Calculated properties

Within r2SCAN on HSE06 geometries, the (V_{Si} + C_{Si}) complex in zinc-blende Si0.5Ge0.5 (an ordered alloy, charge +1, spin 1/2, about Cs symmetry, nucleus: Ge with 1 C at 2.07 Å and 2 Si at 2.47 Å, with the most spin) (remark: sensitive to the k-mesh; the isotropic part lacks core polarization) is found to have an isotropic ⁷³Ge hyperfine coupling a of -135 MHz and an axial ⁷³Ge hyperfine coupling b (A∥ = a + 2b) of -17.9 MHz.